With r2SCAN, we obtain for monoclinic CoP4 (P2_1/c) a mean Co Bader volume of 10.7 Å3 and a mean P Bader volume of 15.4 Å3. With r2SCAN, we obtain for orthorhombic Ti6NbIn5 (Cmmm) a mean Ti Bader volume of 13.7 Å3, a mean Nb Bader volume of 22.1 Å3 and a mean In Bader volume of 24.5 Å3. With r2SCAN, we obtain for tetragonal La2Pt4GeP3 (P-4m2) a mean La Bader volume of 20.1 Å3, a mean Pt Bader volume of 20.3 Å3, a mean Ge Bader volume of 14.5 Å3 and a mean P Bader volume of 15.9 Å3. With r²SCAN+rVV10, we obtain for MnMo6Te6 (C2/m) a mean Mn Bader volume of 14.1 Å3, a mean Mo Bader volume of 15.2 Å3 and a mean Te Bader volume of 36.4 Å3. Calculations on monoclinic MgZr3P4 (P2/c) with r2SCAN yield a mean Mg Bader volume of 5.6 Å3, a mean Zr Bader volume of 13.6 Å3 and a mean P Bader volume of 25.7 Å3. With r2SCAN, we obtain for orthorhombic MnCo2Zn (Imm2) a mean Mn Bader volume of 11.4 Å3, a mean Co Bader volume of 12.6 Å3 and a mean Zn Bader volume of 12.4 Å3. Calculations on monoclinic Ta3NbSn (C2/c) with r2SCAN yield a mean Ta Bader volume of 18.4 Å3, a mean Nb Bader volume of 16.8 Å3 and a mean Sn Bader volume of 21.5 Å3. Calculations on rhombohedral RaMg2(AsO4)2 (R-3) with r2SCAN yield a mean Ra Bader volume of 28.8 Å3, a mean Mg Bader volume of 4.5 Å3, a mean As Bader volume of 7.5 Å3 and a mean O Bader volume of 15.3 Å3.